| formula | space group | functional | highest polar longitudinal frequency [cm-1] |
|---|---|---|---|
| SrGe2 | Pnma | DFT-r2SCAN | 289 |
| ZrEuS3 | Pnma, No. 62 | PBEsol+U | 389 |
| ScFeSr2O5 | Cmc2_1, No. 36 | r2SCAN+U and HSE06 | 694 |
| TaIr3Ba4O12 | R-3m, No. 166 | DFT-r2SCAN | 735 |
| Ta2TiO6 | P4_2/mnm, No. 136 | r2SCAN+U and HSE06 | 805 |
| NiSrF4 | P2_1/c, No. 14 | r2SCAN+U and HSE06 | 523 |
| RhHgF6 | R-3, No. 148 | r2SCAN and HSE06 | 650 |
| VAlInF6 | P312, No. 149 | r2SCAN+U and HSE06 | 641 |
| Ti2RuPdSb2 | I-42d | DFT-r2SCAN | 281 |
| ordered CuIn0.5Ga0.5S2 | I-42m, No. 121 | DFT-r2SCAN | 364 |
| Ti2Tm2O7 | Fd-3m, No. 227 | DFT-r2SCAN | 735 |
| CaBi2F12 | P-1 | r2SCAN and r2SCAN+rVV10 | 617 |
| vacancy-ordered double perovskite PtCs2Cl6 | - | r2SCAN and r2SCAN+rVV10 | 330 |
| BeCaB2O5 | P2_1/c, No. 14 | DFT-r2SCAN | 1476 |
| ordered Cs0.4Li0.6I | C2/m, No. 12 | r2SCAN and r2SCAN+rVV10 | 334 |
| LiMgVO4 | Cmcm | DFT-r2SCAN | 985 |
| Fe2O3 | Pna21 | r2SCAN+U and HSE06 | 745 |
| PdGd2BaO5 | P4/mbm, No. 127 | r2SCAN and HSE06 | 707 |
| MgSrGe2O6 | C2/c, No. 15 | DFT-r2SCAN | 871 |
| BaB2S3O13 | Pnma, No. 62 | DFT-r2SCAN | 1380 |
| Mg14MnFeO16 | Pmmm | r2SCAN+U and HSE06 | 707 |
| AgGeBO4 | I-4, No. 82 | DFT-r2SCAN | 1037 |
| NiCaSi2O6 | C2/c, No. 15 | r2SCAN+U and HSE06 | 1128 |
| bastnaesite CeCO3F | - | r2SCAN+U and HSE06 | 1572 |
| HfCaO3 | R-3, No. 148 | DFT-r2SCAN | 686 |
| defect chalcopyrite Al2HgSe4 | - | DFT-r2SCAN | 392 |
| RbCu2VS4 | Ama2 | DFT-r2SCAN | 496 |
| ZnIn2TeSe3 | P1 | r2SCAN and r2SCAN+rVV10 | 231 |
| Pt3MnO6 | Cmmm, No. 65 | r2SCAN+U and PBEsol+U | 714 |
| Ag2SiS3 | P2_1/c, No. 14 | DFT-r2SCAN | 592 |
| Y2GaSbO7 | Imma | DFT-r2SCAN | 773 |
| Ba2In5As5 | Pnma | r2SCAN and r2SCAN+rVV10 | 216 |